Crystal & System & Functional & Remark & C-O distance in the transition state (breaking bond) [Å] & Magnitude of the transition state's imaginary frequency (rigid slab) [cm-1] & Net Bader charge on the adsorbate in the transition state [e] & Zero-point correction to the forward barrier [eV] \\
\hline
reaction CH3OH* → CH3* + OH* on Ru(0001) precovered with 1.3 hfac per nm² & 1.59 nm² cell, hfac: hexafluoroacetylacetonate & rev-vdW-DF2 & the barrier may be too high, as the path starts above the reactants' lowest state & 2.15 & 455 & -0.17 & -0.17 \\
the reaction CCCH(O)O* → CCCHO* + O* on Ir(100) & - & rev-vdW-DF2 & - & 1.96 & 267 & -1.30 & -0.06 \\
HCO(ads) → CH(ads) + O(ads) on the Rh(100) surface & - & rev-vdW-DF2 & - & 2.04 & 391 & -0.78 & -0.05 \\